Calculated properties

compound, system, method, remark, result
amorphous SiO2 surface bearing 4.1 OH groups per nm², "reaction O-H* + RuO4 → O-RuO3(OH)* at a full inhibitor layer of butyltrihydroxysilane (bound by Si(nBu)(OH)3 + H* → SiC4H11O2* + H2O; 2.8 per nm²), 1.45 nm² surface unit cell, gas-phase pressure of 10 Pa", transition-state theory on optB88-vdW//r2SCAN+rVV10, not checked against measurements; one patch of a glass that a learned potential made; the slab has a lower form; with estimated vibrations, log10 of the rate constant of the reaction from the adsorbed state in s⁻¹ (250 °C) -1.8
amorphous HfO2 surface bearing 6.7 OH groups per nm², "reaction O-H* + HfCp2Cl2 → O-Hf(C5H5)Cl2* + CpH (HfCp2Cl2 = dichlorobis(cyclopentadienyl)hafnium) at a full inhibitor layer of butanethiol (bound by BuSH + OH* → C4H9S* + H2O; 3.3 per nm²), less one molecule per cell,, 1.19 nm² surface unit cell, gas-phase pressure of 10 Pa", transition-state theory on HSE06-D3(BJ)//r2SCAN+rVV10, "not checked against measurements; from a constrained structure, not a true saddle; one patch of a glass that a learned potential made; with estimated vibrations", log10 of the rate constant of the reaction from the adsorbed state in s⁻¹ (250 °C) 0.0
a-Si3N4 with 4.3 NH2/nm² and 4.3 NH/nm², "reaction Ru(chd)(CO)3 → RuC9H8O3(NH2)* (in which the surface's Si-N bond parts, with what it took from the surface in brackets; Ru(chd)(CO)3 = tricarbonyl(1,3-cyclohexadiene)ruthenium) at a full inhibitor layer of acetylacetone (enol) (bound by Hacac + NH2* → C5H7O2* + NH3; 3.4 per nm²), less one molecule per cell,, 1.16 nm² surface unit cell, gas-phase pressure of 10 Pa", transition-state theory on ωB97M-V//r2SCAN+rVV10, not checked against measurements; a lower path may exist; its edge-sharing tetrahedra may be unusually reactive; one patch of a glass that a learned potential made; the slab has a lower form; with estimated vibrations, log10 of the rate constant of the reaction from the adsorbed state in s⁻¹ (250 °C) -6.8
amorphous Al2O3 surface bearing 7.2 OH groups per nm², "reaction O-H* + MoCl5 → O-MoCl4* + HCl at a full inhibitor layer of methanethiol (bound by MeSH + OH* → CH3S* + H2O; 4.5 per nm²), 1.11 nm² surface unit cell, gas-phase pressure of 10 Pa", transition-state theory on optB88-vdW//r2SCAN+rVV10, not checked against measurements; one patch of a glass that a learned potential made; the slab has a lower form; with estimated vibrations, log10 of the rate constant of the reaction from the adsorbed state in s⁻¹ (400 °C) -2.8
Ru(0001) (clean surface), "reaction Ru(PhEt)(Et-chd) → Ru(PhEt)* + Et-chd* (Ru(PhEt)(Et-chd) = (1-ethyl-1,4-cyclohexadiene)(ethylbenzene)ruthenium) at a full inhibitor layer of bis(dimethylamino)dimethylsilane (bound by SiMe2(NMe2)2 → SiC6H17N2* + ½ H2; 1.9 per nm²), 1.57 nm² surface unit cell, gas-phase pressure of 10 Pa", transition-state theory on rev-vdW-DF2//r2SCAN+rVV10, "not checked against measurements; a higher saddle may lie on the way; from a constrained structure, not a true saddle; the inhibitors move aside, over an unknown barrier; with estimated vibrations", log10 of the rate constant of the reaction from the adsorbed state in s⁻¹ (250 °C) -17.4